Calculated properties

bare Mo(110) surface, Mo(CO)6 adsorbed on a full inhibitor layer of 1,3-dimethylimidazol-2-ylidene (bound by IMe → C5H7N2* + ½ H2; 2.6 per nm²), less one molecule per cell,, surface cell area 1.54 nm², p = 10 Pa; transition-state theory on rev-vdW-DF2//r2SCAN+rVV10 (remark: not checked against measurements; with estimated vibrations); log₁₀ of the equilibrium fractional surface coverage of the undissociated molecule at 250 °C, reactions excluded: -10.5
wurtzite AlN with Ca on 16.7% of the cation sites and Zr on 16.7% of the cation sites, (0001) film at +3% biaxial strain, one quasi-random Al32Ca8Zr8N48 cell; r2SCAN+rVV10; mean Z* of Al normal to the c axis: 2.66 e; mean Born effective charge of aluminum parallel to the c axis: 2.79 e; mean Z* of Ca normal to the c axis: 2.12 e; mean Born effective charge of calcium parallel to the c axis: 2.26 e; mean Z* of Zr normal to the c axis: 3.76 e; mean Born effective charge of zirconium parallel to the c axis: 4.22 e
InF3 (01-12) surface, reaction InI2* + F* → In vacancy + InFI2(g) at a top In atom (originally bonded to 6 F), 1.17 nm² surface cell; ωB97M-V//r2SCAN+rVV10 (remark: not checked against measurements; a state may be metastable); etch product desorption energy: 3.48 eV
a free-standing (111) film of 5 cation layers cut from polar orthorhombic (Pca21) Hf0.5Zr0.5O2, polar axis c, Hf and Zr in alternate planes, with 3 H2O taken up on each face and 1 × (H⁺ taken off on the positive face and H⁺ added on the negative face) per 45 Å² cell; r2SCAN+rVV10 (remark: not checked against measurements); diagonal component of the surface stress tensor along the 7.14 Å cell edge (tension positive): 0.97 N/m; tension-positive surface stress at right angles to the cell's 7.14 Å side: 1.06 N/m; absolute in-plane shear surface stress parallel to the 7.14 Å cell edge: 0.14 N/m
polar orthorhombic (Pca21) ZrO2 with Sr on 3.12% of the cation sites and compensating vacancies on 1.56% of the O sites, (111) film at -3% biaxial strain, one quasi-random Zr31SrO63 cell; LDA (remark: not checked against measurements); direction-averaged clamped-strain static permittivity: 24.6; out-of-plane static dielectric constant at fixed strain: 26.1; average ion-clamped dielectric constant ε∞: 5.45; static dielectric tensor component ε11 at fixed strain, with 1 along the long axis a: 20.0; static dielectric tensor component ε22 at constant strain: 24.0; static dielectric constant along the polar c axis at fixed strain: 29.7
bare, unpassivated amorphous InGaZnO4, Al atom (bonded to O and 2 C, and to O of the surface) of intact adsorbed AlMe2(OiPr), coverage = 0.86/nm2; r2SCAN+rVV10 (remark: one small patch, and a learned potential made the glass); bonded Al–O distance: 1.86 Å; bonded Al–C distance: 1.96 Å; interatomic distance of the Al-O bond (adsorbate to substrate): 1.83 Å; vertical distance above the highest heavy atom of the adsorbate-free surface: 1.1 Å
AlN, Y_Al, lowest-energy configuration for each charge state; HSE06 (remark: not checked against measurements); (+/0) CTL above the VBM: 0.10 eV; pressure coefficient of the energy separation from the VBM up to the (+1/0) level: 1 meV/GPa; pressure dependence of the (+1/0) level depth below EC, d(EC − ET)/dP: 42 meV/GPa
free pair of neutral argon and bismuth atoms, unrestricted formalism, lowest electronic state obtained; scalar-relativistic r2SCAN; net unpaired electron count at an internuclear distance of 0.7 Å: 3; net unpaired electron count at an internuclear distance of 0.8 Å: 3; net unpaired electron count at an internuclear distance of 0.9 Å: 1; net unpaired electron count at an internuclear distance of 1 Å: 1; net unpaired electron count at an internuclear distance of 1.1 Å: 1; net unpaired electron count at an internuclear distance of 1.2 Å: 1
the gas-phase oxidative addition Ru(C6H6) + SiH2Cl2 → Ru(SiH2Cl)(C6H6)Cl; ωB97X-D3(BJ); Hirshfeld charge of the ruthenium atom in the product: 0.30 e
the gas-phase dissociative ionization e⁻ + Ru(CO)(NH3) → Ru(CO) + NH3⁺ + 2 e⁻; PBE0-D3(BJ)//ωB97X-D3(BJ) (remark: not checked against measurements); thermochemical threshold at 0 K: 11.24 eV
gaseous Co(PF3)2⁻, singlet, anion of: bis(trifluorophosphine)cobalt; ωB97X-D3(BJ) (remark: a ground state's spin is unsure); cobalt–phosphorus distance (centre to ligand): 1.958 Å; angle between two Co–P bonds: 116 °
ligand dissociation step Al(CH3CH(CH2)CH3)F_ads → AlF_ads + CH3CH(CH2)CH3_ads on the Al-terminated Al3Ta(110) slab; r2SCAN+rVV10//rev-vdW-DF2 (remark: the same calculation in rev-vdW-DF2 missed its lab check; the saddle has no imaginary mode on a rigid slab; the top lies below the separated reactants or products); energy barrier for the surface reaction from the adsorbed initial state: 0.97 eV
gaseous Mo(NtBu)2Cl, name: bis(tert-butylimido)chloromolybdenum; ωB97M-V without VV10//ωB97X-D3(BJ); μ_tot: 3.76 D
gas-phase electron-impact dissociative ionization P(NH2)3 + e⁻ → NH2⁺ + P(NH2)2 + 2e⁻; CCSD(T)//ωB97X-D3(BJ) (remark: not checked against measurements); thermochemical threshold at 0 K: 14.63 eV
monoclinic HfO2 [P21/c, no. 14], N_O-H_i complex, lowest-energy configuration for each charge state; DD-r2SCAN (remark: the pair may not be bound; its two charges lie on unlike sites or axes; not checked against measurements); (0/2-) CTL above the VBM: 5.08 eV; pressure coefficient of the energy separation from the VBM up to the (0/-2) level: 23 meV/GPa; pressure dependence of the (0/-2) level depth below EC, d(EC − ET)/dP: -15 meV/GPa
Si–O bond cleavage in the silicon oxynitride cluster model Si(OSiH3)2(NH2)-OSiH3 by H3PO4 in aqueous solution, extra explicit waters: 3, etchant: 1 M, mechanism: associative; ωB97M-V/SMD//B3LYP-D4 (remark: this method missed its lab check; probably overstates the barrier, as another protonated group would leave first); activation free energy at 25 °C (largest rise from the reactants or any earlier minimum): 54.5 kJ mol⁻¹; log10 of the per-bond transition state theory rate in s⁻¹ at 25 °C in 1 M etchant: 3.2
gas-phase dissociative electron attachment e⁻ + GaMe2(CF3) → GaMe2⁻ + CF3; B2GP-PLYP-D3(BJ)//ωB97X-D3(BJ) (remark: not checked against measurements); thermochemical threshold at 0 K: 2.32 eV
β-Ga2O3, Mn_Ga, q = 0, S = 2, 6-coordinate Ga site, mean Ga–O distance 2.00 Å, near-C1 symmetry; DD-PBE0 on HSE06 geometries; sum of Ga atomic spin populations: 0.03 electrons; sum of Mn atomic spin populations: 3.78 electrons; sum of O atomic spin populations: 0.19 electrons
Ru in place of one Pd atom 4.5 Å below the Pd(111) surface; rev-vdW-DF2; height of the ruthenium atom over the uppermost atoms of the pristine surface: -4.50 Å; Ru displacement from the ideal lattice site: 0.01 Å; d_min(Ru–Pd): 2.71 Å; AIM atomic charge q_Ru: 0.33 e; Δr_max (host atoms): 0.05 Å
Si [Fd-3m, no. 227], ordered alloy formed by replacing 1 out of every 8 Si atoms with B, neutral Si7B supercell, space group P-43m, uniaxial tension along [111], all other stress components relaxed; r²SCAN; volume change at 15% tensile strain: 9.2 %; volume change at 17.5% tensile strain: 11.4 %; volume change at 18.2% tensile strain: 12.1 %; volume change at 18.8% tensile strain: 12.5 %; volume change at 19.4% tensile strain: 13.1 %
α-cristobalite SiO2(101) surface with 4.9 single silanol groups per nm², band of the symmetric C-H stretch of CH3 bonded to N (2 modes per cell) at the reacting site after the step O-Hf(C5H5)(NMe2)2* → O-HfH(C5H5)(NMe2)* + MeN=CH2 (earlier: HfCp(NMe2)3 binds at O-H and loses NMe2 as HNMe2), cell area 1.6 nm²; rev-vdW-DF2 (remark: the product may have lower forms); average bond length for the stretching mode: 1.108 Å
Ni3Sn [Pmmn, no. 59], r2SCAN cell and atomic positions, with b > c > a; LAK + Boltzmann transport with a constant relaxation time (remark: the same calculation in r2SCAN missed its lab check on Hall coefficients for a constant mean free path; the mean Hall coefficient's sign depends on the scattering that is assumed); 295 K ordinary Hall coeff. (low field, B along a, − for electrons, + for holes): 0.053 ×10⁻¹⁰ m³/C; low-field ordinary Hall constant at 295 K for a field applied along the b direction (positive if hole-like): -0.123 ×10⁻¹⁰ m³/C; normal Hall coefficient at 295 K in a weak magnetic field parallel to c (negative for n-type conduction): 0.612 ×10⁻¹⁰ m³/C; low-field ordinary Hall constant at 295 K, averaged over field directions (positive if hole-like): 0.181 ×10⁻¹⁰ m³/C
amorphous In-Ga-Zn oxide (In:Ga:Zn = 1:3:2), Ga atom (bonded to 4 O at 1.81 to 1.89 Å) (the higher in coupling of 2 such), defect-free, quenched sample 4; r²SCAN (remark: such values missed their lab check; a learned potential made the glass); ⁷¹Ga QCC (C_Q): 19.3 MHz; electric field gradient asymmetry parameter: 0.80
clean monoclinic ZrO2(001) surface, etch step *Zr + *OH + HF(g) → *Zr-F + H2O(g) (HF turning OH into H2O; once the site has reacted with 1 HF), 1.07 nm² surface cell; rev-vdW-DF2//r2SCAN+rVV10 (remark: not checked against measurements; a barrierless path may exist; a lower path may exist; the surface is metastable, as it has a lower form); activation energy from the adsorbed state: 0.58 eV; saddle-point energy relative to the separated reactants: -0.17 eV; reverse activation barrier relative to the adsorbed products: 0.73 eV
Al-terminated θ-CuAl2(110) under a thin melt-quenched SiOCH layer, layer of 53 atoms per nm², mean of 2 samples, cut with its top layer 1.35 Å above the next (Al) layer, termination variant 1, 163 Å² surface cell; PBEsol + Boltzmann transport (remark: the same calculation in r2SCAN missed its lab check on pure metals; a learned potential made the layer); surface diffuseness 1 − p (0 = fully specular): 0.633; resistivity increase due to surface scattering times film thickness, per surface, for thick films, averaged over the direction of current flow: 7.90 μΩ cm nm; excess resistivity × film thickness per surface, thick-film limit, for current flow along [001]: 7.07 μΩ cm nm; excess resistivity × film thickness per surface, thick-film limit, for current flow along [1-10]: 8.73 μΩ cm nm
diffusion of the Cu vacancy along the metastable form of the coincidence interface of Al-terminated θ-CuAl2(001) with N-terminated WC-type TaN(0001), 3:15 coincidence cell, rotation angle 15°, TaN strained by 0.1% and -3.7%; r²SCAN (remark: this method missed its lab check; an idealized interface; the clean interface may be only metastable; a lower structure may exist); diffusion barrier along [010]: 1.16 eV; diffusion barrier along [-100]: 1.16 eV; lowest-direction migration energy relative to bulk: 0.32 eV; migration barrier in the easiest direction minus the bulk's, plus the segregation energy: -0.67 eV
a regular O atom near the interface of HfO2/SiO2 on Si(001), 1.0 Å into the amorphous SiO2 from interface 1, the upper (001) face of Si against SiO2, total charge +1, reaction: H in a bond of the channel → H on the interface's O; r²SCAN (remark: one path at one site in one model; the reactants have a lower arrangement; only H's modes are counted; not checked against measurements); ZPE(TS) − ZPE(initial state), H isotope: -0.100 eV; zero-point energy correction to the forward activation energy, with deuterium: -0.071 eV; zero-point energy correction to the reverse barrier for hydrogen: -0.184 eV; ΔZPE of the reverse barrier with deuterium: -0.130 eV; ZPE correction to ΔE_rxn with ordinary hydrogen (protium): 0.084 eV; ZPE correction to ΔE_rxn with D in place of H: 0.059 eV
(In, Ta)-codoped t-Hf0.5Zr0.5O2 (P42/nmc) with dopants on 12.5% and 12.5% of cation sites, respectively, no applied stress, one SQS realization with cell contents Hf12Zr12In4Ta4O64; r²SCAN (remark: not checked against measurements; the tetragonal cell is distorted, and is tetragonal only on average); average ion-clamped dielectric constant ε∞: 4.84
SiCl2N(CH3)2* -> SiClN(CH3)2* + Cl* on IrSi(011) with Si termination, in the b < a < c setting; harmonic transition-state theory on RPBE//rev-vdW-DF2; 200 °C forward rate constant, log10(k/s⁻¹): 9.1; 300 °C forward rate constant, log10(k/s⁻¹): 9.8; 400 °C forward rate constant, log10(k/s⁻¹): 10.2; log10 kb (s⁻¹ per site, unit coverages) at 300 °C: 3.8
gas-phase reaction MoCl3 → MoCl2 + Cl; PBE0-D3(BJ); d(Mo-Cl) to the leaving ligand in the reactant: 2.239 Å; total WMBO to the leaving ligand: 0.98; relaxed force constant of the bond that breaks: 265 N/m; q_Bader(LG), reactant (LG = leaving group): -0.52 e; vertical electronic dissociation energy (unrelaxed fragments): 393 kJ mol⁻¹
amorphous 4:1:1 indium-gallium-zinc oxide, In atom (bonded to 6 O; 2.97 Å from the defect) at interstitial H (charge -1; as H on metal; nearest metals In at 1.9 Å, In at 2.0 Å, Ga at 2.8 Å, In at 3.0 Å and In at 3.1 Å); r²SCAN (remark: such values missed their lab check, which had only other elements; a learned potential made the glass; usually not the lowest form at this charge); ¹¹⁵In C_Q: -176 MHz; electric field gradient asymmetry parameter: 0.07
Rh [Fm-3m, no. 225], substitutional Ru on the Rh site at the 1/2⟨110⟩ 60° dislocation, 1/2⟨110⟩(111) slip system, dislocation line along ⟨110⟩, one defect every 8.0 Å along the dislocation; PBEsol; bulk value of the shortest Ru bond length: 2.65 Å; Löwdin charge of Ru in the bulk: 0.19 e